DFT results

crystal	symmetry	method	remark	result
NbWO5	Amm2	HSE	doubtful: it includes the strain energy of another functional's geometry	formation energy -2.3 eV/atom
vanadium diantimonide (VSb2)	I4/mcm	HISS	-	DOS near EF (about ±0.2 eV) 0.369 states/eV per atom